DFT-r2SCAN predicts that ordered Ba0.75Sr0.25Si2 (#164) has an electronic DOS in a window of about ±0.4 eV centered on the Fermi energy of 0.245 states/eV per atom, a GH of 41.62 GPa, a VRH-averaged elastic modulus E of 100.4 GPa, a C11 of 127.2 GPa, a C12 of 34.74 GPa and a C13 of 28.51 GPa.
DFT-HSE06 gives substitutional Li on the Ti site in tistarite (Ti2O3) (substitution level 1/16) (remark: doubtful: a missing or small moment may come from starting with too little spin, or none) an electronic DOS in a window of about ±0.4 eV centered on the Fermi energy of 0.153 states/eV per atom.
DFT-r2SCAN predicts that La substituting for U in UV2 (Fd-3m) (1 in 8) has an electronic DOS in a window of about ±0.4 eV centered on the Fermi energy of 1.643 states/eV per atom.
DFT (LDA) gives MgCu3Zn9 (P-1) an electronic DOS in a window of about ±0.4 eV centered on the Fermi energy of 0.277 states/eV per atom.
DFT-r2SCAN predicts that substitutional Sb on the Si site in LaCu2GeSi (#107) (substitution level 1/5) has an electronic DOS in a window of about ±0.4 eV centered on the Fermi energy of 0.240 states/eV per atom.
HSE12 gives cubic perovskite BaMoO3 an electronic DOS in a window of about ±0.4 eV centered on the Fermi energy of 0.292 states/eV per atom.
r2SCAN+D3(BJ) predicts that substitutional Sb on the Mo site (site 2 of 2) in TiMo2S6 (#8) (substitution level 1/6) has an electronic DOS in a window of about ±0.4 eV centered on the Fermi energy of 0.317 states/eV per atom.
DFT-PBEsol predicts that Hf2Ga2Al (P4/mbm) has an electronic DOS in a window of about ±0.4 eV centered on the Fermi energy of 0.443 states/eV per atom.
DFT (LDA) predicts that a neutral Y vacancy in YRh7 (Fm-3m) (32-atom cell) has an electronic DOS in a window of about ±0.4 eV centered on the Fermi energy of 1.189 states/eV per atom.
DFT-PBEsol predicts that LuScAg4O8 (I-4) has an electronic DOS in a window of about ±0.4 eV centered on the Fermi energy of 0.514 states/eV per atom and a mixing energy relative to ScAg2O4 and LuAg2O4 in the I41/a structure of 1.491 meV/atom.
DFT-HSE06 gives Ti2B3 (#15) an electronic DOS in a window of about ±0.4 eV centered on the Fermi energy of 0.220 states/eV per atom.
BEEF-vdW predicts that HfPd5Zn (P4/mmm) has an electronic DOS in a window of about ±0.4 eV centered on the Fermi energy of 0.495 states/eV per atom.
rev-vdW-DF2 predicts that substitutional Bi on the Nb site (site 1 of 2) in Ta3Nb4N7 (#139) (25% Bi-doped) has an electronic DOS in a window of about ±0.4 eV centered on the Fermi energy of 0.411 states/eV per atom.
DFT-r2SCAN gives TaNi9Sb2 (#123) an electronic DOS in a window of about ±0.4 eV centered on the Fermi energy of 0.637 states/eV per atom.
DFT-HSE06 gives Bi substituting for Al in beta1-Cu3Al (Fm-3m) (1 in 8) an electronic DOS in a window of about ±0.4 eV centered on the Fermi energy of 0.232 states/eV per atom.
DFT (LDA) gives La2InBi5 (#65) an electronic DOS in a window of about ±0.4 eV centered on the Fermi energy of 0.556 states/eV per atom.
DFT-r2SCAN gives Au5Sn (#155) an electronic DOS in a window of about ±0.4 eV centered on the Fermi energy of 0.252 states/eV per atom.
DFT-HSE06 predicts that Bi substituting for Ni in LaNiO3 (R-3c) (1 in 8) has an electronic DOS in a window of about ±0.4 eV centered on the Fermi energy of 0.167 states/eV per atom.
vdW-DF2 gives substitutional Fe on the Co site (next to 9 Co and 3 Ru) in Ru2Co5Ni3 (#156) (20% Fe-doped) an electronic DOS in a window of about ±0.4 eV centered on the Fermi energy of 1.238 states/eV per atom, a spin polarization near EF of -27.87 % and a largest local magnetic moment (spin contribution) of 1.679 μB.
HISS gives Sr3Ag11 (#12) an electronic DOS in a window of about ±0.4 eV centered on the Fermi energy of 0.284 states/eV per atom.
v2-sregTM predicts that a neutral Mg vacancy (next to 1 Bi, 1 In and 10 Mg) in Mg14InBi (P-6m2) (48-atom cell) (remark: doubtful) has an electronic DOS in a window of about ±0.4 eV centered on the Fermi energy of 0.413 states/eV per atom.
DFT-HSE06 predicts that substitutional Cr on the In site in D019 Ni3In (substitution level 1/6) (remark: doubtful: the cell isn't fully relaxed) has an electronic DOS in a window of about ±0.4 eV centered on the Fermi energy of 0.287 states/eV per atom, a spin polarization near EF of -5.83 %, a net spin magnetization integrated over the cell of 16.76 μB and a largest local magnetic moment (spin contribution) of 3.560 μB.
DFT-r2SCAN predicts that MnRuCoGa (#216) has an electronic DOS in a window of about ±0.4 eV centered on the Fermi energy of 0.822 states/eV per atom, a spin polarization near EF of 57.42 % and a largest local magnetic moment (spin contribution) of 3.039 μB.
vdW-DF-cx gives Lu2PdPtSi2 (#7) an electronic DOS in a window of about ±0.4 eV centered on the Fermi energy of 0.570 states/eV per atom.